Computed values

r2SCAN+SOC run on monoclinic Li₂Ga₂SiS₆ (space group Cc) finished: mean atomic volume = 21 Å3/atom